formula & system & method & remark & result \\
\hline
aminated monoclinic HfO2(001), with 3.8 bridging NH2 and 3.8 bridging OH per nm² & full inhibitor layer of butanethiol (bound by BuSH + NH2* → C4H9S* + NH3), 1.06 nm² cell, 3.8 molecules per nm² & r2SCAN+rVV10 & the slab has a lower form & highest occupied Kohn-Sham eigenvalue of the slab, measured from the vacuum level -6.04 eV; vacuum-referenced conduction band minimum (CBM) of the slab -2.59 eV \\
fluorinated α-Al2O3(0001), with 15.3 bridging F per nm², after replacing 0.7 O per nm² by 2 F each & 1.37 nm² surface cell & r2SCAN+rVV10 & a rebuilt layer, which a real surface needn't reach & VBM position of the slab on the absolute vacuum scale -8.66 eV; lowest unoccupied state of the slab, referenced to the vacuum level -1.77 eV \\
(101) surface of α-cristobalite SiO2 with a single-silanol density of 4.9 nm⁻² & etch step (*O)2SiCl2 + HF(g) → (*O)SiCl2F + *OH (HF breaking the Si-O back bond; once the site has reacted with 1 HCl), 1.63 nm² surface cell & r2SCAN+rVV10 & - & E_HOMO (slab, before reaction, vs. vacuum) -8.18 eV; slab LUMO energy vs. vacuum before the reaction step -1.59 eV; dipole change Δμ per cell along the outward surface normal (TS minus starting surface) -0.13 e Å \\
(110)-oriented germanium in which every top surface atom carries one H atom & etch step (*Ge)(*GeH)2GeH + H2O(g) → (*Ge)(*GeH)2Ge(OH) + H2(g) (H2O replacing H), 1.36 nm² surface cell & r2SCAN+rVV10 & its k-points omit Γ, so the gap may be too wide & E_HOMO (slab, before reaction, vs. vacuum) -4.97 eV; slab LUMO energy vs. vacuum before the reaction step -2.84 eV; vacuum-referenced energy of the slab's highest occupied state after reaction and desorption of any volatile product -5.13 eV \\
(111)-oriented silicon in which every top surface atom carries one H atom & etch step (*Si)Si(OH)3 + H2O(g) + NH3(g) → *SiH + NH3(g) + Si(OH)4(g) (H2O breaking the last Si-Si back bond, with NH3 as the proton's relay; once the site has reacted with 2 H2O), 1.15 nm² surface cell & r2SCAN+rVV10 & its k-points omit Γ, so the gap may be too wide & E_HOMO (slab, before reaction, vs. vacuum) -4.87 eV; slab LUMO energy vs. vacuum before the reaction step -3.36 eV \\
(0001) face of beta-Si3N4 carrying 6.0 OH and 6.0 NH groups per square nanometer & etch step (*N)2(*NH)Si(OH) + HF(g) + HF(g) → (*N)2SiF(OH)···*NH2 + HF(g) (HF adding across the Si-N back bond (to *NH), with a second HF as the proton's relay), 1.50 nm² surface cell & r2SCAN+rVV10 & one edge is a state of the slab's back; the surface is metastable, as it has a lower form & E_HOMO (slab, before reaction, vs. vacuum) -6.62 eV; slab LUMO energy vs. vacuum before the reaction step -1.99 eV; vacuum-referenced energy of the slab's highest occupied state after reaction and desorption of any volatile product -6.23 eV; lowest unoccupied energy level of the slab relative to vacuum after the reaction step and removal of any gaseous product -1.60 eV \\
Si0.5Ge0.5(100), with OH on each dimer's Si and H on its Ge, on alternate sides of the row & etch step (*Ge)(*GeH)(*Si)Si(OH) + HF(g) → (*Ge)(*GeH)(*Si)SiF + H2O(g) (HF replacing OH), at the Si that starts bonded to O at 1.66, Si at 2.36, Ge at 2.40 and Ge at 2.47 Å, whose 1.66 Å bond breaks, 1.22 nm² cell & r2SCAN+rVV10 & its k-points omit Γ, so the gap may be too wide; one random arrangement of the alloy & E_HOMO (slab, before reaction, vs. vacuum) -4.73 eV; slab LUMO energy vs. vacuum before the reaction step -3.24 eV; vacuum-referenced energy of the slab's highest occupied state after reaction and desorption of any volatile product -4.91 eV \\
clean MgO(100) surface & etch step HCl(g) → Cl (on 1 Mg) + H (on 1 O) (HCl splitting its H-Cl bond, starting over Mg and O), 1.41 nm² surface cell & r2SCAN+rVV10 & - & E_HOMO (slab, before reaction, vs. vacuum) -5.47 eV; slab LUMO energy vs. vacuum before the reaction step -1.40 eV; μ⊥(products adsorbed) − μ⊥(initial surface) per cell, positive toward the vacuum -0.68 e Å \\
initially bare bixbyite In2O3(111), after replacing 0.6 O per nm² by 2 F each & 1.78 nm² cell & HSE06//r2SCAN+rVV10 & - & VBM position of the slab on the absolute vacuum scale -7.33 eV; lowest unoccupied state of the slab, referenced to the vacuum level -4.94 eV \\
initially clean wurtzite ZnO(10-10) surface after adsorption of 1.5 HCl molecules per nm² & 1.34 nm² surface cell & HSE06//r2SCAN+rVV10 & - & VBM position of the slab on the absolute vacuum scale -7.61 eV; lowest unoccupied state of the slab, referenced to the vacuum level -5.01 eV \\
fluorinated β-Ga2O3(010) with 11.6 F/nm² & 1.37 nm² surface cell & HSE06-D3(BJ)//r2SCAN+rVV10 & the surface is metastable, as it has a lower form & VBM position of the slab on the absolute vacuum scale -9.83 eV; lowest unoccupied state of the slab, referenced to the vacuum level -5.24 eV \\
H-covered diamond(100) at 7.9 H atoms/nm², starting from the clean (2×1) symmetric-dimer surface & 1.01 nm² surface cell & HSE06//r2SCAN+rVV10 & r2SCAN+rVV10 missed its lab check on level shifts; r2SCAN+rVV10's magnetism here may be an artefact & VBM position of the slab on the absolute vacuum scale -5.62 eV; lowest unoccupied state of the slab, referenced to the vacuum level -2.41 eV \\